Simulation summary

HfO2/SiO2/(001) Si heterostructure, Hf atom (bonded to 4 O at 1.99 to 2.30 Å and 1 Hf at 3.37 Å; 1.8 Å from the defect's centre; 4.6 Å into the amorphous HfO2 from the SiO2/HfO2 interface nearest the channel's upper face) at an O vacancy (charge 0; 4.5 Å into the amorphous HfO2 from the SiO2/HfO2 interface nearest the channel's upper face) in a stack / HSE06 ΔSCF (remark: atoms' shifts narrowly missed their lab check; one small model of the interface; without the defect, a final state kept from drawing electrons into an empty level; a final state kept from drawing electrons into an empty level; the frozen core made Hf's shifts 21% too large in test molecules) / defect-induced shift in the Hf 4f binding energy of the same atom: -1.10 eV
θ-Al2O3, vacancy–N complex (V_Al–N_O), charge -2, spin 1, on the Al site with 4 O at a mean 1.77 Å and the O site with 3 Al at a mean 1.83 Å, about Cs symmetry, nucleus: Al with 6 O at 1.81 to 2.08 Å, part of the defect, 6.33 Å from the atom with the most spin / HSE06 (remark: the isotropic part lacks core polarization) / smallest-magnitude principal component of A(²⁷Al): -0.07 MHz / principal ²⁷Al hyperfine coupling of second-largest magnitude: -0.07 MHz / largest-magnitude principal value of the ²⁷Al hyperfine tensor: 0.14 MHz